gas-phase dissociative electron attachment e⁻ + Nb(O)Me2 → NbMe2⁻ + O; r2SCAN-D4//ωB97X-D3(BJ) (remark: not checked against measurements; a ground state's spin is unsure); thermochemical threshold energy at 0 K 7.14 eV